1. CuLi<sub>4</sub>NBr<sub>2</sub> (space group No. 71): TM (remark: doubtful: it includes the strain energy of another functional's geometry) enthalpy of formation -1.0 eV/atom
2. SiSbTe3 (space group R-3): r²SCAN+rVV10 enthalpy of formation -0.1 eV/atom
3. RbCdInI4Br2 (space group C2): r²SCAN enthalpy of formation -1.2 eV/atom
4. SnPbSSe (space group No. 160): PBEsol enthalpy of formation -0.5 eV/atom
5. Ga<sub>9</sub>Cu<sub>2</sub>Sc<sub>3</sub> (space group No. 71): HSE06 enthalpy of formation -0.4 eV/atom
6. Al<sub>3</sub>Ga<sub>2</sub>N<sub>5</sub> (space group No. 12): LDA (remark: doubtful: it includes the strain energy of another functional's geometry) enthalpy of formation -1.1 eV/atom
7. Al<sub>2</sub>CuAg<sub>2</sub> (space group No. 166): HSE06 (remark: doubtful: it includes the strain energy of another functional's geometry) enthalpy of formation -0.1 eV/atom
8. CuRhTi<sub>6</sub> (space group No. 139): LDA (remark: doubtful: it includes the strain energy of another functional's geometry) enthalpy of formation -0.2 eV/atom
9. Zr3S2Se3Te (space group Cm): MACE-MPA-0 (machine-learned potential) (remark: doubtful: it includes the strain energy of another functional's geometry) enthalpy of formation -1.3 eV/atom
10. CoNbP (space group No. 62): SOGGA11 enthalpy of formation -0.9 eV/atom
11. Rb2ZrSb2 (space group Ibam): HSE06 enthalpy of formation -0.6 eV/atom
12. Y2Sc3GaN6 (space group C2/m): HSE06 enthalpy of formation -1.6 eV/atom
13. GaIn<sub>2</sub>Cu<sub>3</sub>Se<sub>6</sub> (space group No. 5): rMS-RPBEl (remark: doubtful: it includes the strain energy of another functional's geometry) enthalpy of formation -0.4 eV/atom
14. HgRhIr<sub>2</sub>La<sub>2</sub> (space group No. 12): HSE06 enthalpy of formation -0.6 eV/atom
15. AlLaO<sub>3</sub> (space group No. 74): r²SCAN enthalpy of formation -3.6 eV/atom; vs experiment: La2Al2O6 (R-3c): formation enthalpy -3588 kJ/mol (298 K)
16. ZrTiMo2Ge2 (space group Pmn21): LDA (remark: doubtful: it includes the strain energy of another functional's geometry) enthalpy of formation -0.6 eV/atom
17. Ir<sub>4</sub>Zn<sub>4</sub>Cr (space group No. 8): SevenNet-0 (machine-learned potential) enthalpy of formation -0.2 eV/atom
18. Cu<sub>6</sub>LuO<sub>8</sub> (space group No. 225): SCAN (remark: doubtful: it includes the strain energy of another functional's geometry) enthalpy of formation -1.3 eV/atom
19. RhGe<sub>4</sub> (space group No. 152): PET-OMat-S (machine-learned potential) enthalpy of formation -0.2 eV/atom
20. Ru<sub>5</sub>TaSi<sub>4</sub> (space group No. 123): SOGGA (remark: doubtful: it includes the strain energy of another functional's geometry) enthalpy of formation -0.7 eV/atom
21. Ga<sub>4</sub>InSb<sub>5</sub> (space group No. 44): PET-OMAD-S (machine-learned potential) enthalpy of formation -0.1 eV/atom
22. BeO (space group F-43m): PBEsol enthalpy of formation -2.8 eV/atom; vs experiment: BeO (P63mc): formation enthalpy -608 kJ/mol (298 K)
23. NiPdCo<sub>3</sub> (space group No. 63): HSE06 (remark: doubtful: it includes the strain energy of another functional's geometry) enthalpy of formation 0.0 eV/atom
24. BiSnAg (space group No. 166): LDA enthalpy of formation 0.1 eV/atom